| Compound | Space group | observed | Theory | Calculated band gap [eV] |
|---|---|---|---|---|
| monoclinic MnSb2S4 | C2/m | MnSb2S4 (phase not stated): band gap 1.0 eV (600 to 750 K, thermal gap, electrical conductivity) | HSE06 | 1.82 |
| ZnNi4O8 | Imm2 | - | r2SCAN+U | 0.25 |
| PbSeO3 | P4_1 | PbSeO3 (P21/m): band gap 3.17 eV | G0W0 with spin-orbit coupling | 4.75 |
| Ag2In2Te3Se | C2 | - | HSE06 | 0.92 |
| Cs2W3Mo3Te6 | P-6 | - | r2SCAN+rVV10 | 0.09 |
| Cs2YbCdF6 | Fm-3m | - | r2SCAN | 0.00 |
| Fe2TeO6 | P4_2/mnm | - | r2SCAN+U | 2.25 |
| KAgS | Cmcm | - | r2SCANh | 3.05 |
| Cs3KRe2N6 | Cm | - | DD-r2SCANH with spin-orbit coupling | 3.21 |
| RuP3 | Im-3 | - | r2SCANh | 0.00 |
| Cs4CdGa12Sb6P4 | R-3 | - | HSE06 | 0.23 |
| LiMg11HgAu5Al6O24 | P-1 | - | HSE06 | 2.46 |
| Ca2Mg2Cu3Zn12 | R-3m | - | r2SCAN | 0.00 |
| Ba3LaLu2ScO9 | I4mm | - | HSE06 | 3.85 |
| AlSi7C7N | R3m | - | HSE06 | 1.66 |
| Cd5Si2As6 | P212121 | - | HSE06 | 0.62 |